Calculated properties

r2SCAN run on Zr2IrAl3 (P6_3/mmc) finished: reflectance (450 nm) = 46 %, reflectance (550 nm) = 51 %, reflectance (633 nm) = 53 %, reflectance (650 nm) = 54 %
r²SCAN+rVV10 run on Ag3IrBr7 (Cm) finished: site moments (Ir) = 0.12 μB
r2SCAN run on LiBaGdO3 (Cmcm) finished: energy above hull = 0.0 meV/atom, cohesive energy = 5.68 eV/atom, density = 6.42 g/cm³
r2SCAN run on LiAsF6 (R-3) finished: nearest neighbours (As–F) = 1.74 Å, nearest neighbours (Li–F) = 2.02 Å
r2SCAN run on Ba2Ga3Ge5 (P-4m2) finished: states at the Fermi level per eV per atom of its element (Ba 5d) = 0.20, states at the Fermi level per eV per atom of its element (Ga 4s) = 0.045, states at the Fermi level per eV per atom of its element (Ga 4p) = 0.18, states at the Fermi level per eV per atom of its element (Ge 4s) = 0.055, states at the Fermi level per eV per atom of its element (Ge 4p) = 0.26
r2SCAN run on SrScIrO6 (P312) finished: mean spins with what they induce (Ir) = 1.98 μB
r²SCAN+rVV10 run on Ba5LaS6 (C2/m) finished: band centre from the Fermi level (filled shells, S 3p) = -3.80 eV
r2SCAN run on ScPdAgIn (F-43m) finished: volume = 18.2 Å³ per atom